When BaSi₂ (P4₃32, #212) ((001)-plane biaxial strain: -0.75%) is calculated with SevenNet-0 (machine-learned potential), the lowest optical phonon at the zone centre (negative if imaginary) is 32.32 cm⁻¹. When SrPd₂CdAl (I4̄m2, #119) is calculated with GGA-PBEsol, the lowest optical phonon at the zone centre (negative if imaginary) is 77.41 cm⁻¹. When Sc₂NiCu₂ (I4/mmm, #139) is calculated with GGA-PBEsol, the lowest optical phonon at the zone centre (negative if imaginary) is 125.4 cm⁻¹. When La₂HfSn₂ (Immm, #71) is calculated with SevenNet-l3i5 (machine-learned potential), the lowest optical phonon at the zone centre (negative if imaginary) is 43.59 cm⁻¹. When SiH₈ (I4̄m2, #119) (at p = 2 GPa) is calculated with PET-OMAD-S+D3(BJ) (machine-learned potential), the lowest optical phonon at the zone centre (negative if imaginary) is -36.96 cm⁻¹. When CoAu₅ (Cmmm, #65) is calculated with PET-OMat-S (machine-learned potential) (remark: not the ground state), the lowest optical phonon at the zone centre (negative if imaginary) is 59.80 cm⁻¹. We ran MACE-MPA-0 (machine-learned potential) on PtCu₅Ti₄ (P3m1, #156) and found that its lowest optical phonon at the zone centre (negative if imaginary) is 28.09 cm⁻¹. We ran SevenNet-0+D3(BJ) (machine-learned potential) on Cs₂PdF₃Br (Amm2, #38) and found that its lowest optical phonon at the zone centre (negative if imaginary) is 42.42 cm⁻¹. We ran GGA-PBEsol on Mg₂GeSiO₆ (Cc, #9) and found that its lowest optical phonon at the zone centre (negative if imaginary) is 131.3 cm⁻¹, its mean electronic relative permittivity is 3.164 and its long-wavelength refractive index (mean over directions) is 1.779. We ran GGA-PBEsol on ZrTe3 (P4/mmm) and found that its lowest optical phonon at the zone centre (negative if imaginary) is -28.48 cm⁻¹. We ran PET-OMat-S (machine-learned potential) on La₃RhSe₂ (I4/mmm, #139) and found that its lowest optical phonon at the zone centre (negative if imaginary) is 52.65 cm⁻¹. We ran SevenNet-0 (machine-learned potential) on Zr₂Nb₄FeAs₂ (Amm2, #38) and found that its lowest optical phonon at the zone centre (negative if imaginary) is 72.62 cm⁻¹.